First-principles data

- calcium iron osmium boride CaFe<sub>2</sub>Os<sub>2</sub>B<sub>4</sub> [P-4, tetragonal]: DFT-PBE formation energy -0.3 eV/atom
- lutetium hafnium sulfide Lu<sub>2</sub>Hf<sub>2</sub>S<sub>3</sub> [P-3m1, trigonal], spin polarization neglected: DFT-PBE shear modulus 47 GPa, Young's modulus 122 GPa
- Ca4As3 [I-43d], no spin: DFT-PBE formation energy -1.1 eV/atom
- potassium magnesium iodide KMgI<sub>3</sub> [P6<sub>3</sub>/m, hexagonal]: DFT-HSE06 theoretical least direct gap 4.41 eV
- lanthanum hafnium tantalum oxide LaHf<sub>2</sub>TaO<sub>8</sub> [P2, monoclinic]: DFT-r2SCAN density 8.55 g/cm³, cohesive energy 7.54 eV/atom
- Ba<sub>2</sub>PdO<sub>2</sub>Cl<sub>2</sub> [I4/mmm, tetragonal]: DFT-PBE net magnetic moment 0.0 μB/atom
- CsHg<sub>2</sub> intermetallic [Imma, orthorhombic]: r2SCAN+rVV10 volume 36 Å³/atom
- KTh2Se6 [Immm], no spin: DFT-r2SCAN density 6.20 g/cm³, cohesive energy 4.80 eV/atom, states at Fermi level 0.081 per eV per atom
- V<sub>2</sub>Si<sub>2</sub>O<sub>7</sub> [C2/m, monoclinic]: DFT-r2SCAN volume 11 Å³/atom
- potassium europium manganese oxide KEuMn<sub>2</sub>O<sub>6</sub> [P4/mmm, tetragonal]: PET-OMat, harmonic (on a structure that the potential relaxed and DFT didn't) lowest optical phonon at Γ (negative if imaginary) by a learned potential 94 cm⁻¹, highest phonon at Γ without the LO shift by a learned potential 559 cm⁻¹, lowest phonon among the waves that double the cell (negative if imaginary) by a learned potential -52 cm⁻¹, most imaginary phonon (negative, or 0 if there is none) by a learned potential -52 cm⁻¹, top of the phonon spectrum by a learned potential 597 cm⁻¹
- Mn<sub>2</sub>Ga intermetallic [P4/nmm, tetragonal]: DFT-r2SCAN density 6.47 g/cm³, cohesive energy 3.20 eV/atom, states at Fermi level 0.38 per eV per atom
- barium vanadium oxide Ba<sub>3</sub>V<sub>2</sub>O<sub>8</sub> [R-3m, rhombohedral]: r2SCANh net magnetic moment 0.0 μB/atom
- ZrRh2Be [Fm-3m]: DFT-r2SCAN density 8.82 g/cm³, states at Fermi level 0.15 per eV per atom
- cubic double perovskite Ba<sub>2</sub>ZnWO<sub>6</sub>, gap: HSE06: the Bethe-Salpeter equation (on r2SCAN's bands, from HSE06's gap) photon energy of the first bright exciton (counted from HSE06's gap) 3.91 eV
- LuMnFe intermetallic [P-3m1, trigonal]: DFT-r2SCAN (remark: the magnetic order is undecided) net magnetic moment 0.0 μB/atom
- beta-MnB: DFT-r2SCAN theoretical band gap 0.0 eV; vs experiment: band gap = 0 eV (a metal, no gap)